ScSiSe$_3$ (R-3, rhombohedral)
functional: r²SCAN+D3(BJ)
ΔH$_f$: -1.23 eV atom⁻¹

La$_2$Au$_2$Cu$_3$Pt (Cm, monoclinic)
functional: r2SCAN
ΔH$_f$: -0.58 eV atom⁻¹